{"compound": "monoclinic Si3 Sn1", "space_group": "Cm", "system": "biaxial ε_∥ = +1.5%, (001) plane", "method": "r²SCANh", "theoretical bandgap energy [eV]": 0.9}